Calculated properties

* PbSr$_2$Ba$_2$Te$_5$ (Amm2, orthorhombic): PET-MAD-S 1.6 (machine-learned potential) formation energy from the elements -1.77 eV per atom
* Sc2Zn2Sn (P4/mbm): r2SCAN formation energy from the elements -0.51 eV per atom
* IrMnTaTi (F-43m, cubic): rMS-RPBEl (remark: doubtful: it includes the strain energy of another functional's geometry) formation energy from the elements -0.51 eV per atom
* SrLa2SnO6 (P21/c): HSE06 formation energy from the elements -2.76 eV per atom
* Sn$_3$InAu$_4$Cd$_4$ (P-43m, cubic): r2SCAN formation energy from the elements -0.21 eV per atom
* Ta2Ru3Rh3 (Pm): r2SCAN+SOC (remark: doubtful: it includes the strain energy of another functional's geometry) formation energy from the elements -0.41 eV per atom
* Hg$_4$Cd$_2$SeS$_5$ (P1, triclinic): r2SCAN formation energy from the elements -0.39 eV per atom
* RbCl$_3$ (P-1, triclinic): HSE06 formation energy from the elements -1.03 eV per atom
* Rh$_5$La$_2$B$_4$ (Fmmm, orthorhombic): MS-PBEl (remark: doubtful: it includes the strain energy of another functional's geometry) formation energy from the elements -0.71 eV per atom
* Mo$_2$WNbC$_2$ (P2$_1$, monoclinic): HSE06 (remark: doubtful: it includes the strain energy of another functional's geometry) formation energy from the elements -0.28 eV per atom
* AlGaInP$_3$ (Cc, monoclinic): PBEsol formation energy from the elements -0.39 eV per atom
* NbV7B8 (C2): r2SCAN formation energy from the elements -0.87 eV per atom
* Ga$_6$In$_6$As$_{11}$P (Amm2, orthorhombic): PBEsol formation energy from the elements -0.17 eV per atom
* ordered CaMgSi$_{0.5}$Ge$_{0.5}$ (Imma, orthorhombic): SevenNet-0 (machine-learned potential) formation energy from the elements -0.50 eV per atom
* TaCu$_2$LiSe$_2$S$_2$ (P2, monoclinic): r2SCAN formation energy from the elements -0.88 eV per atom
* InSc$_2$Si$_2$ (P4/mbm, tetragonal): HSE06 (remark: doubtful: it includes the strain energy of another functional's geometry) formation energy from the elements -0.64 eV per atom